Simulation summary

Ni(CH3C(O)CHC(CH2)O)(acac)* dissociation into Ni(acac)* and CH3C(O)CHC(CH2)O* on Ni/Si-terminated NiSi(111) (acac: acetylacetonate) was studied in harmonic transition-state theory on optB88-vdW//rev-vdW-DF2 (remark: the same calculation in rev-vdW-DF2 missed its lab check on barriers; the surface itself rearranges; close to its periodic image, so may depend on the cell's size; the barrier may be too low, as DFT didn't follow the whole path), where its log10 of the backward rate constant in s⁻¹ (300 °C, per site at unit coverages) equals 0.0.